| crystal | system | method | remark | a_iso(⁹¹Zr) [MHz] |
|---|---|---|---|---|
| monoclinic zirconium oxide | N–Mg complex (N_O–Mg_Zr), charge 0, spin 1/2, on the O site with 3 Zr at a mean 2.09 Å, about C1 symmetry, nucleus: Zr with 6 O at 2.11 to 2.22 Å and 1 N at 2.24 Å, 2.24 Å from the atom with the most spin | r²SCAN on HSE06 geometries | the isotropic part is numerically unsure by about 3 MHz; the isotropic part lacks core polarization; in a test radical the isotropic part was over 25% off the all-electron value | 15.3 |